| compound | space group | case | functional | remark | result |
|---|---|---|---|---|---|
| ordered Cs0.75Rb0.25MgP | I4mm | - | r2SCAN meta-GGA | - | volume 28.7 Å^3/atom |
| Na2CoF2Cl2 | C2/m | substitutional selenium impurity at the chlorine site (Se_Cl), 1 of 8 replaced | GGA-PBEsol | doubtful: the moment doesn't fit the electron count, so bands are partly filled on this k-mesh | computed widest band gap in the vicinity of the Fermi level 0.450 eV; computed HOMO-LUMO energy gap ΔEHL 0.000 eV |